Computed values

formula  symmetry  functional  result
TaNb3CN  Cm  OFR2  density of states within about 0.2 eV of the Fermi energy 0.619 states/eV per atom
hafnium vanadium oxide HfV3O8  Immm  GGA-PBEsol  V/N 10.3 Å³ per atom
MnFe2Pb3 intermetallic  Cmmm  vdW-DF-cx  calculated bandgap 0.00 eV
CaInFeF6  P312  HSE06  m_h* (harmonic average over directions) 1.715 m0; maximum local spin moment 4.264 μ_B